DFT results

When Cd at the In position (CdIn) in monoclinic indium gallium telluride (InGa2Te3) (C2/m, #12) is calculated with the study of a defect (r2SCAN+rVV10, against HSE06's band edges), the defect formation energy for a midgap Fermi level, minimized over the allowed atomic chemical potentials is 0.42 eV.
We ran DD-r2SCANH on cubic sodium aluminum vanadium oxide (Na3Al2V3O12) (Ia-3d, #230) and found that its DD-r²SCANH direct–fundamental gap difference E_g,dir − E_g is 0.02 eV.
We ran r2SCAN+rVV10 on monoclinic manganese titanium fluoride (MnTiF8) (C2/m, #12) and found that its ρ is 3.60 g/cm^3, its E_hull (compound itself excluded from the hull) is 60 meV atom⁻¹ and its cohesive energy of the solid is 4.62 eV atom⁻¹.
When a (11-20) slab of rhombohedral iron aluminum silicide (Fe4AlSi3) (R3, #146) is calculated with DFT-r2SCAN, the surface energy is 2.12 J m⁻².
We ran DFT-r2SCAN on MgCr2Pt8Cu (P4/mmm) and found that its average volume per atom is 14.7 Å³/atom.
When trüstedtite (Ni3Se4) is calculated with DFT-r2SCAN, the shear modulus is 36 GPa and the Young modulus is 95 GPa.
When LiW3O9F (Cc) is calculated with DFT-r2SCAN, the average volume per atom is 12.7 Å³/atom.
When Ta4Ag3Al4C2 (R3m) is calculated with DFT-r2SCAN, the bulk modulus B is 153 GPa.
When triclinic CH3NH3TlGe2Cl6 (P1, #1) is calculated with an optimally tuned hybrid (PBE-based, with a spin-orbit correction), the calculated difference between the minimum direct gap and the fundamental gap with the optimally tuned hybrid functional is 0.06 eV.
When SiC (P63) is calculated with DFT-HSE06, the calculated bandgap energy is 3.42 eV. Experimentally, SiC (α, P63mc) has a band gap of 2.9 eV (indirect, approximate).
When monoclinic PbBiSc5Ti11O32 (Cm, #8) is calculated with DFT-r2SCAN, the net magnetic moment μ is 0.00 Bohr magnetons per atom.
When monoclinic lead lutetium yttrium oxide (PbLu6Y5O18) (Pm, #6) is calculated with DFT-r2SCAN, the ΔE_f is -3.55 eV atom⁻¹.
When a H interstitial defect (H_i) in orthorhombic LiCu3SiSe4 (Pnma, #62) is calculated with the study of a defect (r2SCAN, against HSE06's band edges), the defect formation energy for a midgap Fermi level, minimized over the allowed atomic chemical potentials is 1.44 eV.
We ran r2SCAN+rVV10 on ludwigite-type Mg2InO2(BO3) and found that its net magnetic moment μ is 0.00 Bohr magnetons per atom.
When LaCoN2 (I-42d) is calculated with DFT-r2SCAN, the ρ is 7.10 g/cm^3, the E_hull (compound itself excluded from the hull) is 222 meV atom⁻¹, the cohesive energy of the solid is 5.13 eV atom⁻¹ and the density of states at the Fermi energy is 0.36 per eV per atom.
We ran DFT-r2SCAN on monoclinic GdCu11(PO4)4 (Pm, #6) (remark: the magnetic order is undecided) and found that its net magnetic moment μ is 0.28 Bohr magnetons per atom.
When monoclinic FePd4 intermetallic (C2/m, #12) is calculated with DFT-r2SCAN, the ΔE_f is -0.10 eV atom⁻¹.
When Zr5Sn4N3 (P-3m1) is calculated with DFT-r2SCAN, the ΔE_f is -1.05 eV atom⁻¹.
When Pd5Bi (P-3m1) is calculated with DFT-r2SCAN, the net magnetic moment μ is 0.00 Bohr magnetons per atom.
When the (0001) surface of LiTaN2 (R-3m) is calculated with DFT-r2SCAN, the ionization potential is 3.27 eV.
When orthorhombic magnesium nickel tantalum oxide (Mg2Ni2Ta2O9) (Pbcn, #60) is calculated with r2SCAN+U, the calculated min. direct gap is 4.01 eV and the calculated E_g (with SOC) is 3.96 eV.
When Hf3Pb2CN (R3m) is calculated with DFT-r2SCAN, the ΔE_f is -0.89 eV atom⁻¹.
When a H interstitial defect (H_i) in trigonal Ir3Be2Al intermetallic (P-3m1, #164) is calculated with DFT-r2SCAN, the interstitial hydrogen binding energy is -0.40 eV, the V(host + one H atom) − V(host) is 2.7 Å^3 and the H-induced change in net cell magnetic moment (one atom added) is 0.00 μB.
We ran r2SCANh on monoclinic CuMg23Mo7ReN32 (Cm, #8) and found that its calculated bandgap energy is 2.59 eV.
When the (100) surface of ZrMnFe (Imma) is calculated with DFT-r2SCAN, the surface energy is 2.13 J m⁻².
We ran DFT-HSE06 on rhombohedral calcium aluminum arsenide (CaAl2As2) (R-3m, #166) and found that its calculated min. direct gap is 1.66 eV and its calculated E_g (with SOC) is 0.72 eV.
When monoclinic Gd2O2(SeO4) (C2/c, #15) is calculated with r2SCAN, with HSE06's ε∞, the wavenumber of the highest vibrational mode at the Brillouin zone center with TO–LO splitting is 916 cm^-1.
We ran DFT-r2SCAN on K3Li4Ba4Zn4InF24 (P-43m) and found that its average volume per atom is 13.1 Å³/atom.
When cubic Ba3NTe (Pm-3m, #221) is calculated with DFT-r2SCAN, the shear modulus is 22 GPa and the Young modulus is 56 GPa.
When hexagonal Hg2Cd9 intermetallic (P-6m2, #187) is calculated with r2SCAN+rVV10, the calculated bandgap energy is 0.00 eV.
When Ho3PON4 (I4/mcm) is calculated with DFT-HSE06 (remark: 4f levels left out), the calculated min. direct gap is 2.98 eV.
When Cd at the Ag position (CdAg) in delafossite AgScO2 is calculated with r2SCAN, against HSE06's band edges, the E_C − E_D of the dopant is 0.96 eV, the acceptor level above the VBM is 2.69 eV and the deepest defect energy level (above the VBM or below the CBM, whichever is closer) is 0.96 eV.